Computed values

compound & symmetry & functional & result \\
\hline
HgV$_{2}$(P$_{2}$O$_{7}$)$_{2}$ & #2 & r²SCAN+U & shear modulus G 38.6 GPa; modulus of elasticity 97.6 GPa; Poisson's coefficient ν 0.26; density ρ 4.14 g/cc; B 53.6 GPa; Ranganathan–Ostoja-Starzewski anisotropy index 3.4 \\
TiTa5Ir2 & P-4m2 & DFT-r2SCAN & imaginary part of the interband dielectric function at 3 eV 17; imaginary part of the interband dielectric function at 5 eV 10 \\